DFT results

## tetragonal MgHgS₂ (P4̄m2), point defect V_S⁰, 32-atom host supercell, chemical potentials taken from the elemental phases
r2SCAN results
E_form: 2.35 eV

## Zr3Cu2Zn (Fd-3m), neutral Zn-on-Zr antisite, 24-atom cell, from the pure elements
PBEsol results
E_form: 0.13 eV

## L12 NbRu₃, point defect V_Ru⁰, 32-atom host supercell, Nb-rich regime
MACE-MPA-0 (machine-learned potential) results
E_form: 2.14 eV

## tetragonal Al₂AsP (P4̄m2), point defect V_As⁰, 32-atom host supercell, chemical potentials taken from the elemental phases
PBE results
E_form: 3.78 eV

## LaAu2Si2 (I4/mmm), neutral La-on-Au antisite, 25-atom cell, from the pure elements
PBE results
remark: doubtful: the cell, or its vacuum, may be too small for this result
E_form: 1.73 eV

## rhombohedral Cd₂STe (R3m), point defect Teᵢ⁰, 28-atom host supercell, chemical potentials taken from the elemental phases
optB88-vdW results
remark: doubtful: it includes the strain energy of another functional's geometry
E_form: 2.03 eV

## trigonal Ti₂S₃Se (P3m1), point defect V_S⁰ (site 3 of 3), 24-atom host supercell, chemical potentials taken from the elemental phases
PET-OMat-S (machine-learned potential) results
remark: doubtful: it includes the strain energy of another functional's geometry
E_form: 2.20 eV

## Al2AsPO8 (P222), neutral As-on-Al antisite (site 2 of 2), 24-atom cell, from the pure elements
PBE+D3(BJ) results
E_form: 5.98 eV

## Sb4Se3Te3 (P-1), neutral Sb vacancy (next to 4 Se and 2 Te), 30-atom cell, from the pure elements
PBE+D3(BJ) results
E_form: 1.61 eV

## Ta2Nb4AsP5 (Cm), neutral P vacancy (site 2 of 5), 36-atom cell, from the pure elements
PBEsol results
remark: doubtful
E_form: 4.38 eV

## marcasite FeS2 (Pnnm), neutral Fe vacancy, 48-atom cell, Fe-rich
LDA results
remark: doubtful: it includes the strain energy of another functional's geometry
E_form: 3.61 eV

## trigonal Hf₂ZrCN₂ (P3m1), point defect Nᵢ⁰, 24-atom host supercell, chemical potentials taken from the elemental phases
PBEsol results
remark: doubtful
E_form: 2.34 eV

## CaMnSi (P4/nmm), neutral Ca vacancy, 24-atom cell, from the pure elements
PBE results
E_form: 2.41 eV

## rhombohedral silver bismuth disulfide (R3̄m), point defect V_Ag⁰, 28-atom host supercell, chemical potentials taken from the elemental phases
LDA results
E_form: 0.18 eV

## magnesia, point defect V_O⁰, 54-atom host supercell, Mg-rich regime
r2SCAN results
E_form: 1.46 eV

## trigonal Zn₂SSe (P3m1), point defect Oᵢ⁰, 36-atom host supercell, chemical potentials taken from the elemental phases
PBEsol results
remark: doubtful: it includes the strain energy of another functional's geometry
E_form: -0.21 eV

## trigonal W₂S₃Te (P3m1), point defect V_S⁰ (site 2 of 3), 24-atom host supercell, chemical potentials taken from the elemental phases
PBE+D3(BJ) results
E_form: 3.59 eV

## tetragonal hafnium dioxide, point defect V_O⁰, 24-atom host supercell, Hf-rich regime
LAK results
remark: doubtful: it includes the strain energy of another functional's geometry
E_form: 0.84 eV

## tetragonal Nb₂RuPt (P4/mmm), point defect Ru_Nb⁰, 32-atom host supercell, chemical potentials taken from the elemental phases
r2SCAN results
E_form: -0.12 eV

## ZnO (F-43m), neutral O vacancy, 32-atom cell, Zn-rich
PBE results
E_form: 0.83 eV

## triclinic VTaNbC₃ (P1̄), point defect Nb_Ta⁰, 24-atom host supercell, chemical potentials taken from the elemental phases
r2SCAN results
remark: doubtful: it includes the strain energy of another functional's geometry
E_form: 0.10 eV

## trigonal In₂PSb (P3m1), point defect Sb_In⁰ (next to 3 P and 1 Sb), 36-atom host supercell, chemical potentials taken from the elemental phases
PBEsol results
E_form: 1.35 eV

## Re24Ti5 (I-43m), neutral Ti vacancy (next to 15 Re and 1 Ti), 29-atom cell, Re-rich
PET-MAD-S 1.6 (machine-learned potential) results
E_form: 3.14 eV

## rhombohedral Al₄Hf₃C₆ (R3̄m), point defect V_Hf⁰ (site 1 of 2), 52-atom host supercell, chemical potentials taken from the elemental phases
r2SCAN results
remark: doubtful: it includes the strain energy of another functional's geometry
E_form: 9.06 eV

## hexagonal IrRhPt₆ (P6̄m2), point defect V_Pt⁰ (site 1 of 2), 24-atom host supercell, chemical potentials taken from the elemental phases
PBE results
remark: doubtful: it includes the strain energy of another functional's geometry
E_form: 0.69 eV

## monoclinic GaAl₂N₃ (Cm), point defect V_Al⁰ (site 4 of 4), 36-atom host supercell, chemical potentials taken from the elemental phases
LDA results
remark: doubtful: it includes the strain energy of another functional's geometry
E_form: 10.03 eV

## KHgAs (P63/mmc), neutral As vacancy, 24-atom cell, from the pure elements
r2SCAN results
E_form: 1.54 eV

## rhombohedral HfZrTi₂N₄ (R3̄m), point defect V_Hf⁰, 32-atom host supercell, chemical potentials taken from the elemental phases
PET-MAD-S 1.6 (machine-learned potential) results
E_form: 2.63 eV

## trigonal HfTi₂N₃ (P3̄m1), point defect V_Hf⁰, 24-atom host supercell, chemical potentials taken from the elemental phases
PET-OMAD-S (machine-learned potential) results
E_form: 2.93 eV

## trigonal In₃GaSe₃S (P3m1), point defect S_Se⁰ (site 3 of 3), 32-atom host supercell, chemical potentials taken from the elemental phases
r2SCAN+D4 results
remark: doubtful: it includes the strain energy of another functional's geometry
E_form: -0.22 eV

## cubic GeC₇ (P4̄3m), point defect V_C⁰ (next to 3 C and 1 Ge), 32-atom host supercell, Ge-rich regime
PBEsol results
remark: doubtful: it includes the strain energy of another functional's geometry
E_form: 0.22 eV

## monoclinic Sc₅InN₆ (P2/m), point defect V_Sc⁰ (site 1 of 3), 24-atom host supercell, chemical potentials taken from the elemental phases
PET-OMat-S (machine-learned potential) results
E_form: 9.14 eV